HISS predicts that low-density a-InGaZnO4 (5.53 g/cm³) with interstitial Cl (EF at the CBM, referenced to ½Cl2) (remark: a learned potential made the glass; not checked against measurements) has a standard deviation of the site-dependent formation energy for the charge state q = -1 of 0.29 eV.